KGe2V3O9 (P63/mmc)
functional: r²SCAN+U shifted to the HSE06 gap
ordinary-ray index of refraction at a wavelength of 589 nm: 1.98
refractive index n_c at 589 nm: 1.76

HgAl2Cl8 (mercury aluminum chloride) (C2/c)
functional: r²SCAN+rVV10 shifted to the HSE06 gap
refractive index (589 nm, nearly ⊥ bc plane): 1.78
refractive index along the b axis at 589 nm: 1.80
RI at 589 nm (4° from the c axis): 1.81

LiMnIrO6 (lithium manganese iridium oxide) (C2)
functional: r²SCAN shifted to the HSE06 gap
RI at 589 nm (42° from the c axis): 2.55
refractive index at 589 nm in a direction 41° from the a axis: 2.58
refractive index along the b axis at 589 nm: 2.63

NaLaHgF6 (sodium lanthanum mercury fluoride) (P3)
functional: r²SCAN shifted to the HSE06 gap
ordinary-ray index of refraction at a wavelength of 589 nm: 1.63
refractive index n_c at 589 nm: 1.65

La3Cr2AmV2O12 (P2)
functional: r²SCAN+U shifted to the HSE06 gap
RI at 589 nm (20° from the c axis): 2.12
refractive index along the b axis at 589 nm: 2.55
refractive index at 589 nm in a direction 20° from the a axis: 2.75

MnVF6 (P-1)
functional: r²SCAN+U shifted to the HSE06 gap
index of refraction at 589 nm along a principal axis tilted 43° from b: 1.87
refractive index at 589 nm in a direction 30° from the a axis: 2.12
RI at 589 nm (42° from the c axis): 2.16

KNb(PO4)2 (C2/c)
functional: r²SCAN shifted to the HSE06 gap
RI at 589 nm (5° from the c axis): 1.80
refractive index along the b axis at 589 nm: 1.84
refractive index (589 nm, nearly ⊥ bc plane): 1.85

Na2PaBr6 (sodium protactinium bromide) (P42/mnm)
functional: r²SCAN+rVV10 shifted to the HSE06 gap
ordinary-ray index of refraction at a wavelength of 589 nm: 1.74
refractive index n_c at 589 nm: 1.76

AcCrO4F (C2/m)
functional: r²SCAN shifted to the HSE06 gap
refractive index along the b axis at 589 nm: 1.85
refractive index (589 nm, nearly ⊥ bc plane): 1.93
RI at 589 nm (7° from the c axis): 1.95

WOCl3 (P42/mnm)
functional: r²SCAN+U+rVV10 shifted to the HSE06 gap
ordinary-ray index of refraction at a wavelength of 589 nm: 2.48
refractive index n_c at 589 nm: 2.60

YGaCl4 (yttrium gallium chloride) (C2/c)
functional: r²SCAN+rVV10 shifted to the HSE06 gap
refractive index at 589 nm nearly normal to the ab plane: 1.91
refractive index along the b axis at 589 nm: 1.92
refractive index at 589 nm in a direction 4° from the a axis: 1.96

K3AmO4 (potassium americium oxide) (P2/c)
functional: r²SCAN shifted to the HSE06 gap
n(589 nm) for E ⊥ bc: 1.90
refractive index along the b axis at 589 nm: 2.20
refractive index n_c at 589 nm: 2.76

Sr3Al4O9 (strontium aluminum oxide) (P-1)
functional: r²SCAN shifted to the HSE06 gap
RI at 589 nm (30° from the c axis): 1.66
index of refraction at 589 nm along a principal axis tilted 43° from b: 1.67
refractive index at 589 nm in a direction 40° from the a axis: 1.67

Li-Ca-Bi compound Li4CaBi2 (R-3m)
functional: r²SCAN shifted to the HSE06 gap
ordinary-ray index of refraction at a wavelength of 589 nm: 4.24
refractive index n_c at 589 nm: 4.51

Na3OsO4 (P2/c)
functional: r²SCAN shifted to the HSE06 gap
refractive index (589 nm, nearly ⊥ bc plane): 2.04
refractive index along the b axis at 589 nm: 2.23
RI at 589 nm (5° from the c axis): 2.37

Sr2EuBiO6 (strontium europium bismuth oxide) (R-3)
functional: r²SCAN shifted to the HSE06 gap
ordinary-ray index of refraction at a wavelength of 589 nm: 1.96
refractive index n_c at 589 nm: 1.94